Computed values

Compound & Space group & Case & Theory & Calculated energy gap [eV] \\
\hline
Np2Te5 & P42/nmc & - & rVV10 & 0.00 \\
Ti$_3$NbFe & No. 12 & under 8 GPa & GGA-PBEsol & 0.00 \\
InAl5P2As4 & P3m1 & - & DFT-LDA & 0.59 \\
RhPt$_5$ & No. 123 & - & AM05 & 0.00 \\